At the RPBE level, hexagonal Hf$_3$SiC$_2$ (P6$_3$/mmc) (compare: mixture) shows a volume in RPBE of 14.90 Å³ per atom and a formation energy in RPBE of -0.807 eV per atom.